Calculated properties

La5CoSn (P4/mmm, No. 123), neutral tin-on-cobalt antisite, cell size N_atoms = 28 by GAM -> density of states within about 0.4 eV of the Fermi level 1.413 states/eV per atom
Ca3Mg7In4 (P-1, No. 2), neutral hydrogen interstitial defect, 28 atoms per supercell, pure elements as reference by vdW-DF (remark: doubtful: it includes the strain energy of another functional's geometry) -> formation energy 0.1 eV
LaPdSn2 (Cmcm, No. 63), (001) slab, 9.3 Å thin film by r²SCAN -> work function 4.0 eV
Sc3S4 (P-1, No. 2), tellurium replacing sulfur (5-fold site), substituted fraction x = 1/16 by GGA-PBEsol -> density of states within about 0.4 eV of the Fermi level 0.303 states/eV per atom
GaGe2Bi, thin (110)-oriented layer, approximately 8 Å thick, with Sb on the outermost Bi sites by LDA -> calculated band gap 0.0 eV
Nb4B2SnGe (P-6m2), (11-20) surface, 8.2 Å film by BEEF-vdW -> density of states within about 0.2 eV of the Fermi level 0.503 states/eV per atom
WMo2Ru5 (Fmm2), neutral Ru-on-W antisite, 32-atom cell, from the pure elements by GGA-PBEsol -> formation energy 0.3 eV
MnPd5As (P4/mmm), Pb substituting for As, 1 in 4 by MACE-MPA-0 (machine-learned potential) -> substitution energy 1.7 eV